Computed values

formula  symmetry  case  method  calculated band gap Eg [eV]  experiment
Cd3ZnTe2Se2  #38  -  AM05  0.6  -
HfSn2STe3Se2  -  ultrathin sheet  PBEsol  0.0  -
MgSb2  P21/m  (010) surface, 6.0 Å film  PBEsol  0.0  -
trigonal lithium niobate  -  -  r²SCAN  4.0  optical gap = 3.9 eV (single crystal)